Crystal & Space group & Functional & Electronic permittivity by r2SCAN \\
\hline
double perovskite BiLaSr$_2$O$_6$ & - & r2SCAN & 4.23 \\
SbB$_{15}$Se$_{16}$ & Cm, #8 & r2SCAN & 7.93 \\